First-principles data

With PBE+D3(BJ), we obtain for Janus PtSSe (space group P3m1) a unit-cell parameter a of 3.678 Å, a cell length c of 4.704 Å, a ρ of 9.226 g/cm^3, a mean nearest-neighbour (NN) spacing of 2.450 Å and a mean interlayer distance of 4.704 Å.